According to DFT (r2SCAN), the neutral point defect C_i in orthorhombic Y4PdS2 in Cmcm (calculated in a cell of 28 atoms) has a largest atomic shift in the host crystal of 0.604 angstrom.

At the DFT (r2SCAN) level, the neutral point defect Ti_i in tetragonal ZrTi3O8 in P-4m2 (calculated in a cell of 48 atoms) shows a largest atomic shift in the host crystal of 0.549 angstrom.

At the DFT (r2SCAN) level, the neutral point defect N_i in cubic Fe7Pt in Im-3m (calculated in a cell of 32 atoms) shows a largest atomic shift in the host crystal of 0.331 angstrom.

According to DFT (r2SCAN), the neutral point defect Te_i in monoclinic MgCd5S4Te2 in Cm (calculated in a cell of 36 atoms) has a largest atomic shift in the host crystal of 1.296 angstrom.

At the DFT (r2SCAN) level, the neutral point defect F_i in trigonal Ba3ZrTi2O9 in P-3m1 (calculated in a cell of 30 atoms) shows a largest atomic shift in the host crystal of 0.275 angstrom.

At the DFT (r2SCAN) level, the neutral point defect F_i in monoclinic Al5P4As in Cm (calculated in a cell of 50 atoms) shows a largest atomic shift in the host crystal of 0.315 angstrom.

According to DFT (r2SCAN), the neutral point defect O_i in trigonal Na2SO3 in P-3 (calculated in a cell of 36 atoms) has a largest atomic shift in the host crystal of 0.637 angstrom.

According to DFT (r2SCAN), a neutral Te interstitial in Mg2CdHg4Te7 in Cm (42-atom cell) has a largest atomic shift in the host crystal of 1.373 angstrom.

According to DFT (r2SCAN), the neutral point defect P_i in orthorhombic In3GaP4 in Pmm2 (calculated in a cell of 32 atoms) has a largest atomic shift in the host crystal of 0.868 angstrom.

At the DFT (r2SCAN) level, the neutral point defect In_i in trigonal Zr3Co2In3 in P31m (calculated in a cell of 24 atoms) shows a largest atomic shift in the host crystal of 2.498 angstrom.

At the DFT (r2SCAN) level, the neutral point defect V_Ir in tetragonal ZrTiIr2Co2Zn2 in P-4m2 (calculated in a cell of 32 atoms) shows a largest atomic shift in the host crystal of 0.160 angstrom.

At the DFT (r2SCAN) level, a neutral Ti-on-Ga antisite in Ti2Ru3Ga in P-3m1 (36-atom cell) shows a largest atomic shift in the host crystal of 0.061 angstrom.

At the hybrid DFT (HSE06) level, the neutral point defect V_O (site 3 of 4) in trigonal Mg4SnSiO8 in P3m1 (calculated in a cell of 42 atoms) shows a largest atomic shift in the host crystal of 0.108 angstrom.

According to DFT-PBEsol, the neutral point defect Te_i in triclinic Ge8SSe6Te in P1 (calculated in a cell of 32 atoms) has a largest atomic shift in the host crystal of 2.274 angstrom.

At the DFT (r2SCAN) level, the neutral point defect B_i in tetragonal Pt6AuSn in P4/mmm (calculated in a cell of 32 atoms) shows a largest atomic shift in the host crystal of 0.171 angstrom.

According to DFT-PBEsol, the neutral point defect Mg_i in monoclinic MgPb3S4 in C2/m (calculated in a cell of 48 atoms) has a largest atomic shift in the host crystal of 0.526 angstrom.

At the DFT (r2SCAN) level, a neutral Cr interstitial in CuGaCr4S8 in F-43m (28-atom cell) (remark: not the ground state) shows a largest atomic shift in the host crystal of 0.320 angstrom.

At the DFT (r2SCAN) level, a neutral Ru interstitial in Y2RuIn3 in P63/mmc (36-atom cell) shows a largest atomic shift in the host crystal of 1.104 angstrom.

According to hybrid DFT (HSE06), the neutral point defect H_i in trigonal SrSbAsO6 in P312 (calculated in a cell of 27 atoms) has a largest atomic shift in the host crystal of 0.680 angstrom.

According to DFT (r2SCAN), the neutral point defect C_i in hexagonal VWRh6 in P-6m2 (calculated in a cell of 24 atoms) has a largest atomic shift in the host crystal of 0.143 angstrom.

At the DFT (r2SCAN) level, the neutral point defect H_i in orthorhombic In3AsS2 in Immm (calculated in a cell of 30 atoms) shows a largest atomic shift in the host crystal of 0.382 angstrom.

According to DFT (r2SCAN), a neutral F interstitial in Ga4AlP4As in I-4 (30-atom cell) has a largest atomic shift in the host crystal of 0.107 angstrom.

At the DFT (r2SCAN) level, a neutral Zr interstitial in Ba3ZrTa2O9 in P4/mmm (30-atom cell) shows a largest atomic shift in the host crystal of 0.450 angstrom.

At the r2SCAN+D3(BJ) level, the neutral point defect Pd_i in monoclinic PdHF6 in C2/m (calculated in a cell of 32 atoms) shows a largest atomic shift in the host crystal of 0.329 angstrom.

At the DFT (r2SCAN) level, the neutral point defect C_i in tetragonal VNbMo2O10 in P4mm (calculated in a cell of 28 atoms) shows a largest atomic shift in the host crystal of 1.067 angstrom.

According to DFT (r2SCAN), the neutral point defect Sb_i in trigonal BaIrSbO6 in P312 (calculated in a cell of 27 atoms) has a largest atomic shift in the host crystal of 2.914 angstrom.

At the DFT (r2SCAN) level, the neutral point defect Ga_i in tetragonal YPdGa2Al4 in P4/mmm (calculated in a cell of 32 atoms) shows a largest atomic shift in the host crystal of 0.109 angstrom.

According to r2SCAN+D3(BJ), the neutral point defect Li_i in orthorhombic AuInTe2 in Pbcn (calculated in a cell of 32 atoms) has a largest atomic shift in the host crystal of 0.503 angstrom.

According to DFT (r2SCAN), the neutral point defect Li_i in rhombohedral SrBiO3 in R3 (calculated in a cell of 30 atoms) has a largest atomic shift in the host crystal of 0.524 angstrom.

At the DFT (r2SCAN) level, a neutral O interstitial in ZnIn2 in Fm-3m (24-atom cell) shows a largest atomic shift in the host crystal of 0.444 angstrom.

According to DFT (r2SCAN), the neutral point defect Kr_i in trigonal Ir2Al3 in P-3m1 (calculated in a cell of 45 atoms) has a largest atomic shift in the host crystal of 2.965 angstrom.

At the DFT (r2SCAN) level, the neutral point defect Va_V (14-fold site) in trigonal V6Ge2P in P31m (calculated in a cell of 27 atoms) shows a largest atomic shift in the host crystal of 0.216 angstrom.